RPBE-D3//r2SCAN+rVV10 gives H₂S on GaN(0001) carrying Cl at a 3:4 ratio to the top Ga atoms (molecular adsorbate, areal density 0.95 nm⁻²) (remark: not checked against measurements; the slab has an unscreened polarization field; a bond of the surface opens) an adsorption energy (negative if bound) of -0.36 eV.

r2SCAN+rVV10 gives CF₄/m-ZrO₂(-111) (clean surface) (molecular adsorbate, areal density 0.75 nm⁻²) (remark: not checked against measurements) an adsorption energy (negative if bound) of -0.42 eV.

HSE06-D3//r2SCAN+rVV10 gives CH4 adsorbed on amorphous HfO2 with 6.7 F per nm² (coverage 0.84 per nm², intact) (remark: not checked against measurements; one small patch, and a learned potential made the glass; the surface is metastable, as it has a lower form) an adsorption energy (negative if bound) of -0.33 eV.

RPA+rSE@PBEsol//r2SCAN+rVV10 predicts that SiCl₄ on α-cristobalite SiO₂(101) with 4.9 Cl/nm² (molecular adsorbate, areal density 0.61 nm⁻²) (remark: not checked against measurements) has an adsorption energy (negative if bound) of -0.33 eV.

r2SCAN+rVV10//rev-vdW-DF2 predicts that Ir(MeCp)(chd) adsorbed on Ir(111) precovered with 5.6 CO per nm² (1.61 nm² cell, chd: 1,3-cyclohexadiene) (remark: the same calculation in rev-vdW-DF2 missed its lab check on clean surfaces; includes a transfer of charge that depends on the cell, and is probably overstated) has an adsorption energy (negative if bound) of -1.19 eV.

r2SCAN+rVV10 predicts that adsorbed H₂S on the Si₀.₅Ge₀.₅(100)-2×1 surface with singly H-terminated dimers (one H per dimer atom) (molecular adsorbate, areal density 0.82 nm⁻²) (remark: not checked against measurements; one random arrangement of the alloy) has an adsorption energy (negative if bound) of -0.22 eV.

RPBE//rev-vdW-DF2 predicts that Ru(tmm)(CO)3 adsorbed on Ru(0001) precovered with 7.5 H per nm² (1.59 nm² cell, tmm: trimethylenemethane) (remark: the same calculation in rev-vdW-DF2 missed its lab check on clean surfaces; an adsorbed state may be short-lived) has an adsorption energy (negative if bound) of -0.71 eV and a change in adsorption energy from the clean surface (positive if weaker) of 0.36 eV.

r2SCAN+rVV10 predicts that the TiI₄/C54-TiSi₂(001) adsorption system with a bare substrate (molecular adsorbate, areal density 0.64 nm⁻²) (remark: not checked against measurements; partly dissociated, with a bond stretched by over 18%; the thin slab distorts; the surface is metastable, as it has a lower form) has an adsorption energy (negative if bound) of -5.40 eV.

rev-vdW-DF2//r2SCAN+rVV10 predicts that EtOH adsorbed on Si(110), with one H on each top Si atom (molecular adsorbate, areal density 0.80 nm⁻²) (remark: not checked against measurements) has an adsorption energy (negative if bound) of -0.24 eV.

RPBE-D3//r2SCAN+rVV10 gives H2O adsorbed on chlorinated α-Al2O3(0001), with 5.1 terminal Cl and 5.1 bridging OH per nm² (molecular adsorbate, areal density 0.73 nm⁻²) (remark: not checked against measurements) an adsorption energy (negative if bound) of -0.60 eV.

rev-vdW-DF2//r2SCAN+rVV10 predicts that PH₃ on an amorphous InGaZnO₄ film surface with [OH] = 6.9 nm⁻² (molecular adsorbate, areal density 0.86 nm⁻²) (remark: not checked against measurements; one small patch, and a learned potential made the glass; the surface is metastable, as it has a lower form) has an adsorption energy (negative if bound) of -0.41 eV.

HSE06-D3//r2SCAN+rVV10 predicts that Zr(NEtMe)4 adsorbed on fluorinated β-Ga2O3(010), with 2.9 terminal F and 8.7 bridging F per nm² (coverage 0.49 per nm², intact) (remark: not checked against measurements; the surface is metastable, as it has a lower form; a bond of the surface opens) has an adsorption energy (negative if bound) of -3.43 eV.